Calculated properties

Calculations on the surface reaction CH2NC_ads → CHNC_ads + H_ads on single-crystal Mo(111) with optB88-vdW//rev-vdW-DF2 (remark: not checked against measurements) yield a reaction energy with each species adsorbed separately of -0.30 eV.
With r2SCAN+rVV10//rev-vdW-DF2, we obtain for breakdown of CH2NH already adsorbed on ruthenium (10-15) into CH2* and NH* (remark: not checked against measurements) a reaction energy with each species adsorbed separately of -0.48 eV.